Within r2SCANh, Ruddlesden-Popper Ba2SnO4 [I4/mmm] is found to have a calculated energy band gap of 4.37 eV.

Within HSE06, MgIn2GeN4 [Pmn21] is found to have a calculated energy band gap of 2.22 eV.

orthorhombic Sc3In5 intermetallic [No. 65] was studied in r²SCAN, where its calculated energy band gap equals 0.00 eV.

hexagonal C4 Ga4 Ge1 [No. 186] was studied in r²SCAN, where its calculated energy band gap equals 0.92 eV.